{"compound": "tetragonal NbO(AsO4)", "space_group": "No. 85", "system": "temperature: 600 K", "method": "r²SCAN", "lattice thermal conductivity (a) [W/(m K)]": 5.2, "lattice thermal conductivity (b) [W/(m K)]": 5.2, "lattice thermal conductivity (c) [W/(m K)]": 3.1}
{"compound": "rhombohedral ScCr2VO6", "space_group": "No. 146", "system": "temperature: 300 K", "method": "r²SCAN+U", "lattice thermal conductivity (a) [W/(m K)]": 19, "lattice thermal conductivity (b) [W/(m K)]": 19, "lattice thermal conductivity (c) [W/(m K)]": 19}
{"compound": "hexagonal ordered W0.875Mo0.125Se2", "space_group": "No. 187", "system": "temperature: 600 K", "method": "r²SCAN+rVV10", "lattice thermal conductivity [W/(m K)]": 16, "isotopically pure lattice thermal conductivity [W/(m K)]": 16, "lattice thermal conductivity in 100 nm grains [W/(m K)]": 8.5, "lattice thermal diffusivity [mm²/s]": 8.1, "isochoric heat capacity [MJ/(m³ K)]": 1.96, "heat capacity weighted anharmonic linewidth percent of frequency": 0.50}
{"compound": "Zn2Ti3O8", "space_group": "P4332", "system": "at 300 K", "method": "r²SCAN", "lattice thermal conductivity [W/(m K)]": 8.2, "isotopically pure lattice thermal conductivity [W/(m K)]": 8.3, "lattice thermal conductivity in 100 nm grains [W/(m K)]": 3.6, "lattice thermal diffusivity [mm²/s]": 3.0, "isochoric heat capacity [MJ/(m³ K)]": 2.74, "heat capacity weighted anharmonic linewidth percent of frequency": 2.6}